Calculated properties

* GaP:Cd ([Cd] = 1×10¹⁷ cm⁻³, ε = +0.5%): effective-mass theory with HSE06 parameters and dopant level (remark: the next with an even envelope) separation from the next energy level 29.0 meV
* GaP:Zn ([Zn] = 4×10¹⁴ cm⁻³, ε = +0.15%): VASP (PBEsol) (remark: the next with an even envelope) separation from the next energy level 7.35 meV